crystal, symmetry, system, functional, specific surface energy [J/m2]
Ni6Cu3Sn2Sb, P-3m1, "(10-10) surface, 3.6 Å film", PBEsol, 1.70